Simulation summary

DFT (PBEsol) gives a (100)-oriented slab of strontium palladium antimonide SrPd<sub>2</sub>Sb<sub>2</sub> (about 14 Å thick, with nickel in place of the outermost palladium) a DOS near E<sub>F</sub> (about ±0.2 eV) of 0.498 states/eV per atom.
mBEEF gives a (100) slab of BaZnInGa<sub>2</sub> intermetallic (space group Imm2, no. 44) (t<sub>film</sub> = 11.3 Å) (remark: doubtful) a DOS near E<sub>F</sub> (about ±0.2 eV) of 0.434 states/eV per atom.
HSE06 hybrid DFT gives a (100) slab of MgZr<sub>2</sub>In intermetallic (space group I4/mmm, no. 139) (t<sub>film</sub> = 8.7 Å) a DOS near E<sub>F</sub> (about ±0.2 eV) of 0.789 states/eV per atom.
WC gives the AgGeSiP<sub>3</sub>(010) surface (space group Cm, no. 8) (t<sub>film</sub> = 5.6 Å) a DOS near E<sub>F</sub> (about ±0.2 eV) of 0.387 states/eV per atom.